DFT results

[r²SCAN] trigonal Ga3InP2As2 [P3m1, No. 156], neutral point defect V_P (next to 1 Ga and 3 In), 32-atom host supercell (remark: doubtful: the moment doesn't fit the electron count, so bands are partly filled on this k-mesh): net spin magnetic moment per cell = 0.791 Bohr magnetons, largest on-site spin moment = 0.090 Bohr magnetons
[r2SCAN+SOC] hexagonal LiO [P63/mmc], Ti substituting for Li (site 2 of 2), 1 in 16: net spin magnetic moment per cell = 2.984 Bohr magnetons, largest on-site spin moment = 0.414 Bohr magnetons, maximum magnitude of the site-projected orbital moment = 0.002 Bohr magnetons